Calculated properties

trigonal Al2InN3 in P-3m1, #164, +2% biaxial strain in the (0001) plane, other dimensions held / LDA / directional harmonic mean hole mass ⟨1/mh*⟩⁻¹ 0.782 m0
tetragonal KAg2PS4 in I-42m, #121, +2% biaxial strain in the (100) plane / PBEsol / directional harmonic mean hole mass ⟨1/mh*⟩⁻¹ 0.624 m0 / ΔE vs. the undeformed cell 2.244 meV/atom / average in-plane stress (tensile positive) 0.841 GPa
YScAlN3 in C2/m, +2.4% uniaxial strain along [001], other dimensions held / PBE / directional harmonic mean hole mass ⟨1/mh*⟩⁻¹ 0.433 m0 / ΔE vs. the undeformed cell 3.798 meV/atom / uniaxial stress (tension positive) 4.125 GPa
orthorhombic tridymite (silicon(IV) oxide) in C2221, #20, +1% uniaxial strain along [100] / PBEsol (remark: doubtful) / directional harmonic mean hole mass ⟨1/mh*⟩⁻¹ 2.223 m0